Calculations on AgF2H in P6_3/mmc, No. 194 (+1.5% shear, axes [1-100] and [0001]) with GGA-PBEsol yield a lowest zone-center optical phonon frequency (negative if imaginary) of 24.19 cm^-1, a mean clamped-ion dielectric constant of 2.482 and a directionally averaged long-wavelength refractive index of 1.575.